First-principles data

When tetragonal sodium bismuth oxide Na3BiO4(100) (I-42m) (5.2 Å film) is calculated with DFT (r2SCAN), the ionisation energy is 6.06 eV.

When rhombohedral Au4ZnCd3 intermetallic (R-3m) is calculated with PET-MAD-S 1.6 (machine-learned potential) (remark: doubtful: it relaxed to a cell whose proportions differ from the given one's by over 8%), the atomic volume is 18.6 Å^3/atom.

When trigonal gallium arsenide GaAs (P-3m1) is calculated with DFT-PBE, the cell parameter a is 3.776 angstrom and the lattice constant c is 6.420 angstrom.

We ran PBE+D3(BJ) on trigonal hafnium titanium telluride HfTiTe4 (P-3m1) and found that its average DOS within approximately ±0.4 eV of the Fermi level is 0.393 states/eV per atom.

We ran MACE-MPA-0 (machine-learned potential) on Al substituting for Sn in HfSn2SiO8 (C2/m) (1 in 6) and found that its substitution energy E_sub is -2.55 eV.

We ran DFT-PBEsol on rhombohedral scandium indium nitride ScInN2 (R3m) and found that its static relative permittivity is 12.6.

When rhombohedral InAlGaScO6 (R3) is calculated with GW (G₀W₀@PBE), the calculated VBM–CBM gap is 5.11 eV.

When orthorhombic MnCoPdNi intermetallic (Pmm2) is calculated with MACE-MPA-0 (machine-learned potential), the K_0 is 163 GPa.

We ran DFT-PBEsol on the (110) surface of rutile SnO2 (P42/mnm) (10.1 Å film) and found that its average nearest-neighbor distance is 2.029 angstrom, its height difference between the highest and lowest nuclei in the film is 9.403 angstrom and its minimum distance between any two atoms is 1.995 angstrom.

We ran DFT (LDA) on the (110) surface of zinc-blende SiGe (F-43m) (5.9 Å film, hydrogen-capped) and found that its ionisation energy is 4.79 eV.

When trigonal AlCuNCl(11-20) (P3m1) (6.5 Å film) is calculated with PBE+D3, the calculated minimum direct band gap is 1.593 eV.

We ran WC on the (10-10) surface of GeHfO4 (P63mc) (5.2 Å film) and found that its ionisation energy is 5.66 eV.